Ga2PAs (No. 8) by GLLB-SC => hole mass (harmonic mean over directions) 0.180 m_e